Within TASK, a single oxygen vacancy near the interface between (100)-oriented orthorhombic HfO2 and the amorphous Al2O3 beneath it (3.9 Å deep in the a-Al2O3 layer measured from interface 2, bonded to 3 Al) (remark: one site in one model; shallow levels aren't counted; a nearby site is lower; a lower state of another sort isn't counted; includes a wider rearrangement of the stack; a lower structure may be missing) is found to have a q_stable at E_F = E_VBM of orthorhombic HfO2 of 2 e and an equilibrium defect charge state for E_F at the orthorhombic HfO2 CBM of 0.00 e.